When interstitial N in m-ZrO₂ (net charge +1 e) is calculated with r2SCAN (remark: such values missed their lab check, which had only other elements), the initial-state Zr 3d core-level binding energy shift relative to the pristine crystal for an atom 2.2 Å from the defect center is 0.07 eV, the initial-state Zr 3d core-level binding energy shift relative to the pristine crystal for an atom 2.5 Å from the defect center is 0.19 eV, the initial-state Zr 3d core-level binding energy shift relative to the pristine crystal for an atom 3.0 Å from the defect center is 0.35 eV, the initial-state Zr 3d core-level binding energy shift relative to the pristine crystal for an atom 3.1 Å from the defect center is 0.35 eV, the initial-state Zr 3d core-level binding energy shift relative to the pristine crystal for an atom 3.2 Å from the defect center is 0.13 eV and the initial-state Zr 3d core-level binding energy shift relative to the pristine crystal for an atom 3.5 Å from the defect center is 0.33 eV.

When O-site F in ordered Hf₀.₅Zr₀.₅O₂ in Pc (polar orthorhombic, layer-by-layer Hf/Zr ordering on (001), defect charge +1, O site (nearest neighbors: 2 Hf at 2.04–2.13 Å, 1 Zr at 2.17 Å)) is calculated with r2SCAN (remark: such values missed their lab check, which had only other elements), the initial-state Zr 3d core-level binding energy shift relative to the pristine crystal for an atom 2.3 Å from the defect center is 0.26 eV and the initial-state Zr 3d core-level binding energy shift relative to the pristine crystal for an atom 3.2 Å from the defect center is 0.13 eV.